{"formula": "(001) LaSbO4 surface", "sg": "I4_1/a", "case": "5.8 Å film", "xc": "r2SCAN", "surface energy [J/m²]": 0.9}
{"formula": "(010) Rb2CaSn2Se4 surface", "sg": "C2/m", "case": "4.2 Å film", "xc": "r2SCAN", "calculated energy gap [eV]": 1.4}
{"formula": "Ba2TiSe4", "sg": "I4/mmm", "case": "(100) surface, 9.8 Å film", "xc": "optB88-vdW", "remark": "doubtful: it includes the strain energy of another functional's geometry", "surface energy [J/m²]": 0.5}
{"formula": "(0001) Ir3Cu2 surface", "sg": "R-3m", "case": "10.7 Å film", "xc": "PBEsol", "surface energy [J/m²]": 2.6}
{"formula": "ordered TaSe0.25S1.75", "sg": "Pm", "xc": "rev-vdW-DF2", "average volume per atom [A^3/atom]": 19}
{"formula": "ordered Zr0.6Ti0.4N", "sg": "I4/mmm", "xc": "r2SCAN", "heat of formation [eV per atom]": -1.9}
{"formula": "(101) Zr4Ru surface", "sg": "I4/m", "case": "12.1 Å film", "xc": "optB88-vdW", "remark": "doubtful: it includes the strain energy of another functional's geometry", "surface energy [J/m²]": 2.0}
{"formula": "Cd2Hg3Zn2Te7", "sg": "Cm", "case": "neutral Te monovacancy (V(Te)) (site 3 of 7), 42-atom cell, from the pure elements", "xc": "PBEsol", "defect formation enthalpy ΔHf [eV]": 1.9}
{"formula": "BaFeRhAs2", "sg": "I-4m2", "xc": "PBEsol", "elastic tensor component C33 [GPa]": 103.6, "elastic tensor component C44 [GPa]": 41.76, "Poisson's ratio (Voigt–Reuss–Hill average)": 0.270, "aggregate compressional wave velocity VP [km s⁻¹]": 4.460, "isotropic aggregate VS [km s⁻¹]": 2.505, "Debye temperature ΘD from the average sound velocity [K]": 306.4}
{"formula": "Rb2ZnPo2", "sg": "Ibam", "case": "Ga substitutional on Zn (Ga(Zn)), 1 in 6", "xc": "r2SCAN", "energy of substitution [eV]": 0.8}
{"formula": "WN2", "sg": "P6422", "case": "(10-11) surface, 11.9 Å film", "xc": "r2SCAN", "surface energy [J/m²]": 1.7}
{"formula": "TiPtCu4", "sg": "F-43m", "xc": "PBEsol", "DOS within ~0.4 eV of EF [states/eV per atom]": 0.500}
{"formula": "Ta3Mo2Fe", "sg": "P4/mmm", "xc": "r2SCAN", "heat of formation [eV per atom]": -0.1}
{"formula": "Ba3In2Ge2", "sg": "Immm", "xc": "SOGGA", "calculated energy gap [eV]": 0.0}
{"formula": "Cs2AgCoI6", "sg": "P-3m1", "xc": "HSE06", "remark": "doubtful", "directionally averaged hole effective mass (harmonic mean) [m₀]": 1.682}
{"formula": "TaNbMo2C2", "sg": "P3m1", "case": "Sc substitutional on Ta (Sc(Ta)), 1 in 4", "xc": "r2SCAN", "DOS within ~0.4 eV of EF [states/eV per atom]": 0.377}
{"formula": "InSb-I", "case": "Ge substitutional on In (Ge(In)), 1 in 16", "xc": "BEEF-vdW", "remark": "doubtful", "energy of substitution [eV]": 0.7}
{"formula": "Pt4Cu3Al3", "sg": "P1", "case": "neutral Cu monovacancy (V(Cu)) (next to 2 Al, 4 Cu and 5 Pt), 30-atom cell", "xc": "r2SCAN+SOC", "DOS within ~0.4 eV of EF [states/eV per atom]": 0.393}
{"formula": "(101) U2N2Te surface", "sg": "I4/mmm", "case": "3.7 Å film", "xc": "r2SCAN", "remark": "doubtful: it includes the strain energy of another functional's geometry", "surface energy [J/m²]": 1.1}
{"formula": "CuIn5", "sg": "I4/mcm", "xc": "WC", "DOS within ~0.4 eV of EF [states/eV per atom]": 0.370}
{"formula": "Sr8Pd5Au", "sg": "I-4", "case": "Ca substituting for Sr (next to 1 Au and 2 Pd), 1 in 16", "xc": "PBEsol", "energy of substitution [eV]": -0.1}
{"formula": "(100) ZrIn2Ga surface", "sg": "I4/mmm", "case": "8.2 Å film", "xc": "PBEsol", "calculated energy gap [eV]": 0.0}
{"formula": "(100) ScIn2AlN4 surface", "sg": "I-4", "case": "9.6 Å film", "xc": "HSE06", "ionisation energy [eV]": 5.8}
{"formula": "(110) CaSc4Zn5 surface", "sg": "P4/mmm", "case": "7.1 Å film", "xc": "r2SCAN", "DOS within ~0.2 eV of EF [states/eV per atom]": 0.843}